First-principles data

crystal	symmetry	system	theory	remark	result
Si$_2$H$_2$Cl$_4$	P2$_1$/c	uniaxial [001] strain of +0.5%	r2SCAN+rVV10	-	calculated minimum direct band gap 4.973 eV
BiCaF$_6$	C2/m	-	rev-vdW-DF2	-	enthalpy of formation -2.78 eV atom⁻¹
In2Al3P5	R3m	on the lattice of Ga2Al3P5	DFT (PBEsol)	-	harmonic mean of the directional hole effective masses 0.317 m_e
In$_3$PAsSb	Pm	uniaxial [100] strain of -2.4%	r2SCAN meta-GGA	-	volume per atom 29.3 Å³ per atom
RuCu3Ga5	I-4m2	-	WC	-	density of states N(E) averaged over approximately E$_F$ ± 0.2 eV 0.443 states/eV per atom
CuCoIrTi	Pmmm	-	mBEEF	doubtful: it includes the strain energy of another functional's geometry	enthalpy of formation -0.44 eV atom⁻¹
ZnAg$_2$GeSe$_3$Te	Ama2	-	r2SCAN meta-GGA	-	mass density 5.660 g cm⁻³; mean nearest-neighbour distance 2.478 Å; a-axis length 8.157 Å; unit cell dimension b 8.172 Å; cell length c 12.64 Å
SrAg2Te2	C2/c	-	DFT-LDA	-	harmonic mean of the directional hole effective masses 0.332 m_e
AlNi$_4$Ca$_4$	C2/m	-	r2SCAN+rVV10	doubtful	density of states N(E) averaged over approximately E$_F$ ± 0.2 eV 0.484 states/eV per atom
BiLaGeN$_2$O$_2$	P3m1	-	r2SCAN meta-GGA	-	conduction-band effective mass 0.84 m_e
Mo2FeTe4	P-1	-	PET-OMat-S (machine-learned potential)	-	B$_0$ 38 GPa
Cs3TaSe3Te	Cmc21	-	DFT (PBEsol)	-	conduction-band effective mass 0.96 m_e
Ga$_7$N$_2$P$_5$	I$\bar{4}$m2	uniaxial [001] strain of +0.75%	PET-OMat-S (machine-learned potential)	-	energy relative to the unstrained structure 0.331 meV per atom; uniaxial stress σ (positive in tension) 0.792 GPa
Cr$_3$TaS$_8$	R$\bar{3}$m	parallel spin alignment	DFT-LDA	-	volume per atom 16.6 Å³ per atom
Al$_5$Ag$_6$Ti	Cmmm	+1% biaxial strain parallel to (001)	r2SCAN meta-GGA	-	a-axis length 4.103 Å; unit cell dimension b 12.38 Å; cell length c 7.806 Å; mass density 6.951 g cm⁻³; mean nearest-neighbour distance 2.781 Å; shortest Al nearest-neighbour distance 2.733 Å
Hg$_2$Cd$_5$S$_6$Se	R3m	-	Stillinger-Weber (force field)	-	Hill-averaged shear modulus G$_H$ 34.59 GPa; Hill Young's modulus E$_H$ 87.28 GPa; single-crystal elastic constant C11 110.1 GPa; single-crystal elastic constant C12 37.28 GPa; single-crystal elastic constant C13 34.88 GPa; single-crystal elastic constant C33 115.0 GPa